Computed values

rhombohedral ordered Sr0.5Ba0.5Br (R-3m), on the lattice of SrCaBr2 by r²SCAN+D3(BJ) → DOS within ~0.2 eV of EF 0.639 states/eV per atom, average vF 3.585 10⁵ m/s
rhombohedral Nb2HfSi2C5 (R3m) by HISS → DOS within ~0.2 eV of EF 0.261 states/eV per atom
BaInGe (C2/m) by GGA-PBEsol → DOS within ~0.2 eV of EF 0.210 states/eV per atom, intraband plasma frequency ωp (isotropic average) 2.147 eV, orientationally averaged ρλ figure of merit 66.12 10⁻¹⁶ Ω m²
rhombohedral Mo2HfTi2 (R-3m) by DFT-LDA → DOS within ~0.2 eV of EF 1.230 states/eV per atom
hexagonal Pd5Mn (P-62m), +4.5% shear strain between [1-100] and [11-20] by TM (remark: not the ground state) → DOS within ~0.2 eV of EF 1.179 states/eV per atom, spin polarisation near the Fermi level 8.43 %, maximum site-projected spin moment 3.938 μB
tetragonal Au3Zr2Al (P4/mmm), on the lattice of MgZr2Au3 by r²SCAN-L → DOS within ~0.2 eV of EF 0.798 states/eV per atom
tetragonal SnZn4Sb (P4/mmm) by revTPSS (remark: doubtful) → DOS within ~0.2 eV of EF 0.261 states/eV per atom
tetragonal Ga2Pd3 (I4/mmm) by optB88-vdW → DOS within ~0.2 eV of EF 0.343 states/eV per atom
orthorhombic Pd3Ru3Ge2Si (Amm2) by OFR2 → DOS within ~0.2 eV of EF 0.675 states/eV per atom
rhombohedral Y2SrP (R-3m), on the lattice of CaY2P by optB88-vdW → DOS within ~0.2 eV of EF 1.031 states/eV per atom, average vF 2.154 10⁵ m/s
rhombohedral AlPdO2 (R-3m) by r²SCAN → DOS within ~0.2 eV of EF 0.110 states/eV per atom, intraband plasma frequency ωp (isotropic average) 4.048 eV, free-carrier plasma energy in the ab plane 4.899 eV, c-axis Drude plasma frequency 1.073 eV, orientationally averaged ρλ figure of merit 23.20 10⁻¹⁶ Ω m², ab-plane ρ × λ 15.84 10⁻¹⁶ Ω m²
MnRh2Ga (Fm-3m), +1.5% uniaxial strain along [001] by r²SCAN+rVV10 → DOS within ~0.2 eV of EF 0.578 states/eV per atom, average vF 3.164 10⁵ m/s, spin polarisation near the Fermi level 63.87 %, maximum site-projected spin moment 3.829 μB, strain energy 1.695 meV/atom, axial stress under uniaxial loading (tensile positive) 2.696 GPa